Task: estimate the OFR2 result for tetragonal CeCo2P2 (I4/mmm).
Answer: density of states within about 0.4 eV of the Fermi energy 0.996 states/eV per atom, spin polarization near the Fermi level -22.87 % and largest local spin magnetic moment μ_spin 0.778 Bohr magnetons

Task: estimate the PBEsol result for the (100) face of monoclinic RuNi4Al5 (C2/m) (5.9 Å thick film).
Answer: work function Φ 4.4 eV